Calculated properties

Calculations on an In atom (with a share of the trapped electrons; neighbours O at 2.12, 2.17, 2.25 and 2.30 Å; nearest metal In at 2.85 Å; 4.11 Å from the defect) at interstitial H (charge -1; as a hydroxyl; nearest metals Zn at 2.5 Å, In at 2.5 Å, Zn at 2.6 Å, In at 2.7 Å and Zn at 2.7 Å) in In-Zn-O in the amorphous phase (In:Zn at. ratio 1:3) with HSE06 ΔSCF on r²SCAN geometries (remark: not checked against measurements; a learned potential made the glass; it may ionize in a larger cell; metals trap two of the electrons, and in HSE06 such forms are almost never as stable as charge +1; without the cell's charged background, about 0.2 eV higher per unit of positive charge) yield an In 3d binding energy relative to the average for indium in the defect-free film of -0.75 eV.
Calculations on aqueous-phase Si–Br bond cleavage by H2O in a Si(SiH3)3–Br cluster representing silicon after halogen etching (no further explicit waters, etchant at 1 mol/L, direct path with no adduct) with LC-ωPBE-D3(BJ)/SMD//B3LYP-D4 (remark: this method missed its lab check) yield a ΔG of the reactant complex vs. separated reactants (25 °C) of 18.9 kJ/mol and a G_rel of the product complex (25 °C, reference: infinitely separated reactants) of 48.8 kJ/mol.
Calculations on the Mg_Al-Mg_Al associate in AlN (charge +1, spin 3/2, about C1 symmetry, nucleus: Al with 4 N at 1.87 to 1.90 Å, 3.75 Å from the atom with the most spin) with HSE06 hybrid DFT yield a ²⁷Al nuclear quadrupole coupling constant (NQCC) of 4.78 MHz, an electric field gradient asymmetry parameter of 0.39, a N↑ − N↓ in the atom's Voronoi cell of -0.004 electrons, a s contribution to the site's PAW-sphere spin magnetisation of -0.003 electrons, a local p-channel spin population (PAW-sphere projection) of -0.004 electrons and a d-orbital spin population in the atom's PAW sphere of 0.004 electrons.
With r2SCAN meta-GGA, we obtain for the Be_Ga-Li_i associate in beta-Ga2O3 (C2/m, #12) (charge 0, on the Ga site with 4 O at 1.84 to 1.87 Å) (remark: such values missed their lab check, which had only other elements) a defect-induced change in the 2p binding energy of one gallium atom 3.2 Å from the center of the defect (initial-state model, relative to the perfect crystal) of 0.09 eV, a Ga 2p ΔBE (initial state, defective minus perfect crystal, 2-atom average at 3.6 Å from the defect center) of -0.23 eV, an initial-state Ga 2p core-level binding-energy shift relative to the perfect crystal (single atom 3.8 Å from the defect center, lower value of the 2 inequivalent sites at that distance) of 0.01 eV, a Ga 2p BE(defective) − BE(pristine), initial state only, 2-atom mean for the higher-valued of 2 kinds of site at 3.8 Å from the defect centre of 0.09 eV and a Ga 2p ΔBE (initial state, defective minus perfect crystal, 2-atom average at 3.9 Å from the defect center) of -0.08 eV.
With r2SCAN meta-GGA, we obtain for cubic Ag (Fm-3m, #225) (in tension along [211], other stresses relaxed) a minimum eigenvalue of the acoustic tensor at 5% tensile strain of 5.9 GPa and a minimum eigenvalue of the acoustic tensor at 7.5% tensile strain of 0.1 GPa.
With r²SCAN with half a core hole, we obtain for an O atom (neighbours Ga at 1.84 Å (which has 4 O), Zn at 1.96 Å (4 O), In at 2.04 Å (4 O); 2.72 Å from the defect) at an O vacancy (charge +2; the missing O was bonded to 2 In and 1 Zn; nearest metals In at 2.3 Å, In at 2.6 Å, Zn at 2.8 Å, Ga at 2.9 Å and Ga at 3.4 Å) in amorphous InGaZnO_x (In/Ga/Zn molar ratio 3/2/1) (1 eV broadening, energy scale calibrated to ZnO's measured peak) (remark: such values missed their lab check; a learned potential made the glass) an O K-edge XANES onset energy at σ = 0.25 Mb of 531.55 eV, a spectral centroid Ec of the oxygen K-edge absorption in the range 528 to 548 eV of 538.99 eV, an O K-edge XANES peak energy (peak 1 of 3) of 535.1 eV, an O K-edge photoabsorption peak location (no. 2 of 3) of 538.0 eV and an O K-edge absorption peak energy (3rd of 3 peaks) of 546.7 eV.
With HSE06 on r²SCAN geometries, we obtain for an O atom (bonded to 1 In and 3 Zn; 2.92 Å from the defect) at interstitial H (charge +1; as a hydroxyl; nearest metals Zn at 2.3 Å, Zn at 2.4 Å, Zn at 2.5 Å, In at 2.6 Å and Zn at 2.7 Å) in In-Zn-O in the amorphous phase (In:Zn at. ratio 1:2) (remark: such values missed their lab check; a learned potential made the glass; includes a lasting rearrangement of the glass) an oxygen-17 quadrupolar coupling C_Q of 2.96 MHz.
With r²SCAN+rVV10, we obtain for a shorted capacitor of polar (Pca21) Hf0.5Zr0.5O2 (001) between RuAl(110) electrodes (10 cation planes thick, ordered alloy, CsCl-type RuAl strained to fit the film, abrupt single-domain model, polarization counted from cubic fluorite, planes counted from the interface that the polarization points away from) (remark: not checked against measurements) an out-of-plane polar cation–anion displacement δz in cation plane 8 of 0.29 Å and an out-of-plane polar cation–anion displacement δz in cation plane 9 of 0.30 Å.